At the r2SCAN level, Hf9Mo4Ge (No. 194) shows a mean Bader basin volume (Hf) of 18.5 Å³, a mean Bader basin volume (Mo) of 22.4 Å³ and a mean Bader basin volume (Ge) of 25.4 Å³.
According to r2SCAN+U, Na2AgCeBr6 (C2) has a net moment of 0.10 μB per atom.